When orthorhombic Mg2TlAlI8 in No. 65 is calculated with GGA-PBEsol, the V/N is 36.7 Å^3/atom.
When M'-YTaO4 in P2/c (+1.6% biaxial strain in the (001) plane) is calculated with GGA-PBE, the total (electronic + ionic) dielectric constant is 22.7.
We ran HSEsol on ScInN2 in R-3m (-2.4% biaxial strain in the (0001) plane) and found that its calculated minimum direct band gap is 3.863 eV.
When hexagonal-diamond Ge in P63/mmc (-2.25% uniaxial strain along [11-20]) is calculated with Tersoff (force field), the energy relative to the unstrained structure is 5.200 meV atom⁻¹ and the uniaxial tensile stress (negative in compression) is -3.228 GPa.
When orthorhombic HZO in No. 65 is calculated with PBE+U, the V/N is 13.0 Å^3/atom.
When NaCdSb in Pnma is calculated with r2SCAN+D3(BJ), the calculated minimum direct band gap is 0.392 eV.
When hexagonal Eu2Re3Ru in No. 194 is calculated with PBE+U, the magnetic moment is 2.28 μB/atom.
We ran GGA-PBEsol on rhombohedral AlRhCo2 in No. 166 (remark: doubtful) and found that its spin polarisation near the Fermi level is -15.68 %.
We ran SCAN on hexagonal PdNi in No. 187 (+0.75% isotropic strain within the (10-10) plane) (remark: doubtful: the cells may be in different spin or electronic states, so their differences needn't come from the stated change) and found that its density of states within about 0.2 eV of the Fermi energy is 1.147 states/eV per atom, its ⟨vF⟩ is 2.773 10⁵ m/s, its spin polarisation near the Fermi level is -77.33 % and its maximum local spin moment is 0.981 Bohr magnetons.
We ran RPBE on rhombohedral La2CoNiS6 in No. 148 and found that its calculated energy gap is 0.00 eV.
When cubic thorium hexaboride in No. 221 ((001) in-plane biaxial strain of +1.6%, no out-of-plane cell relaxation) is calculated with MACE-MPA-0 (machine-learned potential) (remark: without LO-TO splitting), the maximum zone-center phonon frequency (no LO-TO splitting) is 1282 cm-1.
When trigonal BiScAlN3 in No. 156 is calculated with r²SCAN (remark: doubtful: the gap is so narrow that the bands may be inverted), the harmonic mean of the directional hole effective masses is 0.330 m0.
When monoclinic lithium tetrachlorogallate in No. 12 (+3% [010] uniaxial strain) is calculated with PBE+D3(BJ), the V/N is 21.4 Å^3/atom.
We ran rev-vdW-DF2 on NbTaS2Se2 in P3m1 and found that its density of states within about 0.2 eV of the Fermi energy is 0.854 states/eV per atom.
Measurements on CuSe (Cmcm) find a formation enthalpy of -36.8 kJ/mol (β, 298 K). When orthorhombic copper(II) selenide is calculated with PBE+D3(BJ), the formation energy is -0.07 eV per atom.
When AlPS4 in I222 is calculated with r2SCAN+D3(BJ), the formation energy is -0.76 eV per atom.